Computed values

With BEEF-vdW, we obtain for trigonal W2TiMoS8 (P3m1, #156) (+1.6% biaxial strain in the (0001) plane) a strain energy of 6.984 meV atom⁻¹ and a mean biaxial stress (tension positive) of 3.592 GPa.
With PET-OMAD-S (machine-learned potential), we obtain for trigonal Ba2AlGaSn2H2 (P3m1, #156) (+2.25% uniaxial strain along [0001]) a cell volume per atom of 23.6 A^3/atom.